Computed values

α-quartz SiO2 (space group P3221), B on Si's site next to a vacancy of O, charge +1, atom: O with 3 Si at 1.77 to 1.82 Å, 1.8 Å from the defect by r2SCAN → ground-state partial charge on oxygen from Bader analysis -1.66 e, shift in the QTAIM atomic charge of O from its value in the defect-free crystal -0.04 e